Computed values

Crystal  Space group  Case  Functional  Largest screened d-shell local moment in the paramagnetic phase [μ_B]  Largest instantaneous d-shell magnetic moment [μ_B]  Quasiparticle mass enhancement 1/Z
FePdS2  P-6m2  ε_[0001] = -1%, uniaxial  PBEsol+DMFT  0.590  1.773  1.558
ZrCr6Ge6  P6/mmm  -2.25% uniaxial strain along [0001]  PBEsol+DMFT  0.439  1.985  1.413